Simulation summary

## hydroxylated hexagonal La2O3(0001) (10.0 OH nm⁻²), reaction O-H* + O-La(OH)2* → (O)2La(OH)* + H2O (condensation; following O-H* + LaCp3 → O-La(C5H5)2* + CpH and then O-La(C5H5)2* + H2O → O-La(C5H5)(OH)* + CpH and then O-La(C5H5)(OH)* + H2O → O-La(OH)2* + CpH; the grafted La is bonded to one O and two OH of the surface), surface cell area 1.20 nm²
transition-state theory on RPBE//r2SCAN+rVV10 results
remark: not checked against measurements; the products lie above the transition state
log10 of the rate constant of crossing the barrier in s⁻¹ (100 °C): 5.2
log10 of the rate constant of crossing the barrier in s⁻¹ (200 °C): 6.5
log10 of the rate constant of crossing the barrier in s⁻¹ (300 °C): 7.3
log10 of the rate constant of crossing the barrier in s⁻¹ (400 °C): 7.9

## silicon nitride cluster Si(NH2)F2-NHSiH3, first transition state of aqueous Si-N bond cleavage by HF2⁻ with NH4⁺, 3 further explicit waters, etchant at 1 mol/L, its parts already together, associative path; at this point: Si-F forms
B3LYP-D4/C-PCM results
magnitude of the imaginary frequency: 78 cm-1

## a 3-atom Ti cluster on Si(100)-(2×1), with one H on each dimer atom, lowest form found, including any reaction with the surface
rev-vdW-DF2 results
remark: the same calculation in r2SCAN+rVV10 missed its lab check; an atom lies within the surface; it reacts with the surface, and a lower structure may well be missing
binding energy per atom against isolated adatoms (positive if bound): 1.05 eV

## reaction Hf(cyclo[CCHCHCHCH])CpCl* → Hf(cyclo[CCHCHCHCH])Cl* + (Cp)* on Hf/N-terminated HfN(100)
r2SCAN+rVV10//rev-vdW-DF2 results
remark: the same calculation in rev-vdW-DF2 missed its lab check
activation barrier from the adsorbed reactant: 1.12 eV

## gaseous GeMe3Br, name: bromotrimethylgermane
G0W0@ωB97X-D3(BJ)//ωB97X-D3(BJ) results
binding energy of occupied level 1 (counted from the highest, with levels of like energy grouped): 10.1 eV
binding energy of occupied level 2 (counted from the highest, with levels of like energy grouped): 11.3 eV
binding energy of occupied level 3 (counted from the highest, with levels of like energy grouped): 11.4 eV
binding energy of occupied level 4 (counted from the highest, with levels of like energy grouped): 14.3 eV
binding energy of occupied level 5 (counted from the highest, with levels of like energy grouped): 14.8 eV
binding energy of occupied level 6 (counted from the highest, with levels of like energy grouped): 16.5 eV

## amorphous In-Ga-Zn oxide (In:Ga:Zn = 5:1:6), O atom (bonded to 2 In and 1 Zn; 2.87 Å from the defect) at an O vacancy holding one H (charge +1; as H on metal; the missing O was bonded to 2 In and 1 Ga; nearest metals Ga at 1.8 Å, In at 2.5 Å, In at 2.5 Å, Zn at 3.2 Å and In at 3.6 Å)
LAK on r2SCAN geometries results
remark: such values missed their lab check; a learned potential made the glass
quadrupole coupling C_Q of ¹⁷O: 4.36 MHz

## rutile TiO2, osmium replacing titanium (OsTi), charge -1, spin 1/2, about C2h symmetry, nucleus: Os with 6 O at 2.00 to 2.06 Å, part of the defect and with the most spin
DD-PBE0 on HSE06 geometries results
remark: transition-metal guests' couplings missed their lab check; the orbital term is left out, and may be large; the isotropic part lacks core polarization
axial ¹⁸⁹Os hyperfine coupling b (A∥ = a + 2b): -75.6 MHz

## alpha-Al2O3 (R-3c), C on Al's site next to La on Al's site, charge 0, C1 symmetry, local vibrational mode: the 3rd highest of 3, mainly a stretch of O-C
r2SCAN results
share of the mode's kinetic energy (on an O 1.44 Å from the defect's C): 0.35
share of the mode's kinetic energy (on the defect's C): 0.24
share of the mode's kinetic energy (on an O 1.33 Å from the defect's C): 0.17
share of the mode's kinetic energy (on an O 1.34 Å from the defect's C): 0.07
angle of the motion from the c axis (for the defect's C): 29 degrees

## N2H4* → 2 NH2* on F-precovered Ru(0001) (11.8 F/nm²), 1.02 nm² surface supercell
harmonic transition-state theory on optB88-vdW//rev-vdW-DF2 results
remark: the same calculation in rev-vdW-DF2 missed its lab check on clean surfaces' barriers
log10 of the forward rate constant in s⁻¹ (200 °C): -1.5
log10 of the forward rate constant in s⁻¹ (300 °C): 1.2
log10 of the forward rate constant in s⁻¹ (400 °C): 3.1
log10 of the backward rate constant in s⁻¹ (300 °C, per site at unit coverages): 4.1

## bare rhodium (111) substrate, band of the symmetric Rh-Al stretch of Al bonded to two C and three Rh (mixed with the motion of the slab's own bonds; one mode per cell) at the reacting site after the step AlMe3 → AlMe2* + Me*, 1.0 nm² supercell
r2SCAN+rVV10 results
remark: not checked against measurements; the product may have lower forms
infrared intensity (per cell, field normal to the surface): 3.4 km/mol

## gaseous Ru(OMe), name: methoxoruthenium
binary-encounter-Bethe (BEB) theory on G0W0 levels//ωB97X-D3(BJ) results
remark: not checked against measurements
peak total electron-impact ionization cross section: 13.3 Å²
electron energy at the peak of the ionization cross section: 72 eV

## aqueous-phase reaction of NH2O⁻ with SiHF2-SiH3 (Si cluster model) that breaks the Si-Si bond, associative pathway, 3 additional explicit waters, etchant concentration 1 mol/L
LC-ωPBE-D3(BJ)/SMD//B3LYP-D4 results
remark: this method missed its lab check
Gibbs energy of the first intermediate relative to the separated reactants (adduct, 25 °C): -60.5 kJ/mol
Gibbs energy of the second intermediate relative to the separated reactants (adduct, 25 °C): -9.1 kJ/mol
Gibbs energy of the third intermediate relative to the separated reactants (adduct, 25 °C): -31.6 kJ/mol
Gibbs energy of the fourth transition state relative to the separated reactants (Si-Si breaks, 25 °C): -7.6 kJ/mol
Gibbs energy of the fourth intermediate relative to the separated reactants (with the bond broken and a new group on the center, 25 °C): -40.8 kJ/mol
Gibbs energy of the fifth transition state relative to the separated reactants (H transfer, 25 °C): -40.9 kJ/mol